Simulation summary

| Formula | Space group | Case | Method | Remark | Result |
|---|---|---|---|---|---|
| ZrO2 in the tetragonal P42/nmc phase with 6.25% lanthanum and 6.25% niobium substitution on the cation sublattice | - | zero pressure, one Zr28La2Nb2O64 SQS | DFT (LDA) | the same calculation in r2SCAN+rVV10 missed its lab check | energy relative to the polar Pca21 phase -11.2 meV per formula unit |
| P-doped amorphous SiO2 (PSG) with eight Si atoms for every P atom (simulation cell Si32P4O74) | - | reaction Si-O + H2 → Si-H + H-O of one molecule with one Si-O bond, one site picked for a low TS, d(Si–O) = 1.63 Å, CN(attacked Si) = 4 O, CN(leaving O) = 2 Si, θ(Si–O–Si) = 127°, pre-reactive complex | r2SCAN+rVV10 | the glass is a bond-switching model | distance from the attacked Si to the leaving O 1.63 Å; distance from the attacked Si to the molecule's attacking H 3.70 Å; distance from the molecule's attacking H to the transferred H 0.75 Å; distance from the leaving O to the transferred H 2.95 Å |
| La3Pd4Si4 | Immm | r2SCAN structure, axes a < b < c | r2SCAN + spin-orbit coupling + Boltzmann transport with a constant mean free path | not checked against measurements | transverse orbital magnetoresistance Δρ/ρ (averaged over three axes, with field times mean free path at 100 T nm) 2.4 %; transverse orbital magnetoresistance Δρ/ρ (averaged over three axes, with field times mean free path at 1000 T nm) 65 %; longitudinal orbital magnetoresistance Δρ/ρ (averaged over three axes, with field times mean free path at 100 T nm) 0.81 %; longitudinal orbital magnetoresistance Δρ/ρ (averaged over three axes, with field times mean free path at 1000 T nm) 16 % |
| gas-phase dissociative ionization e⁻ + Ru(EtCp)Me → Ru(EtCp)⁺ + CH3 + 2 e⁻ | - | - | B2GP-PLYP-D3(BJ)//ωB97X-D3(BJ) | not checked against measurements | thermochemical threshold energy at 0 K 8.41 eV |
| cubic gallium arsenide | - | Si–vacancy defect pair (Si_Ga–Va_As), total magnetic moment 0 μB for q = +2 and 1 μB for q = +1, metastable configuration at q = +2 | HISS | one charge is never the lowest (negative U); the pair isn't bound at some charges; such values missed their lab check | relaxation energy (charge +2, from the geometry of charge +1) 1.19 eV; relaxation energy (charge +1, from the geometry of charge +2) 0.27 eV |
| the reaction CH3CH2CH3* → CH3CH2CH2* + H* on Al/Rh-terminated RhAl(110) | - | - | RPBE//rev-vdW-DF2 | - | energy of the transition state relative to the gas-phase reactant 1.26 eV |
| monoclinic HfO2 | P21/c | F on O's site next to interstitial H, on the O site with 3 Hf neighbours at a mean 2.08 Å, net spin 1 μB at charge +1 and 0 μB at charge 0, in a metastable form at charge 0 | DFT-r2SCAN | one charge is never the lowest (negative U); the host also self-traps holes; such energies were too low in their lab check | vertical emission energy if radiative (hole capture at charge 0) 4.05 eV |
| low-density amorphous InGaZnO4 (5.53 g/cm³) | - | hydroxyl's O at an O vacancy holding two H (charge +2) | r2SCAN ΔSCF | a learned potential made the glass; some sites include a lasting rearrangement of the glass | scatter (1σ) of the core-level O 1s binding-energy shift (over 8 sites) 0.39 eV |
| adsorbed Al(CH3)3 on the Al/Ni-terminated (110) surface of NiAl at a cyclopentadienyl precoverage of 3.7 nm⁻² | - | slab area 1.64 × 10⁻¹⁴ cm² per cell | RPBE//rev-vdW-DF2 | a rough estimate, and no saddle | energy to press the molecule through the layer, relative to the gas 2.04 eV |
| interstitial oxygen just below the silicon-terminated (111) surface of NiSi2 | - | 2.0 O nm⁻², minimum-energy subsurface site no deeper than 2.58 Å | rev-vdW-DF2 | - | largest displacement of a host atom 0.65 Å; strain energy of the host lattice 1.69 eV |
| sapphire (alumina) | - | N–H defect pair (N_O–H_i), charge 0, atom: O with 4 Al at 1.84 to 2.02 Å, 2.7 Å from the defect | DFT-r2SCAN | - | Bader charge of O (ground state) -1.68 e; change in the Bader charge of O (from the perfect crystal) -0.01 e |
| vacancy-compensated Al-doped Pca2₁ Hf0.5Zr0.5O2, Al on 6.25% of cation sites and vacancies on 1.56% of O sites | - | (111) film, -2% epitaxial strain, one Hf15Zr15Al2O63 SQS supercell | r2SCAN+rVV10 | not checked against measurements; the polar phase is strongly distorted | mean optical permittivity 4.77 |